{"formula": "Ga2AlAs3", "sg": "I-4m2", "case": "at 1 GPa", "xc": "r2SCAN", "remark": "without LO-TO splitting", "highest phonon wavenumber at q = 0 (without LO–TO splitting) [cm⁻¹]": 386}
{"formula": "cubic Ca6Sn2O", "sg": "Fm-3m, cubic", "xc": "r2SCAN", "remark": "without LO-TO splitting", "highest phonon wavenumber at q = 0 (without LO–TO splitting) [cm⁻¹]": 327}